Computed values

When a F–Nb defect pair (F(i)–Nb(Zr)) in monoclinic zirconium dioxide (charge +1, spin 1/2, about C1 symmetry, nucleus: Zr with 7 O at 2.07 to 2.29 Å and 1 F at 2.25 Å, 2.22 Å from the atom with the most spin) is calculated with DFT-HSE06 (remark: a lower, rearranged state exists; the isotropic part is numerically unsure by about 3 MHz; the isotropic part lacks core polarization), the isotropic ⁹¹Zr HFCC is 3.65 MHz.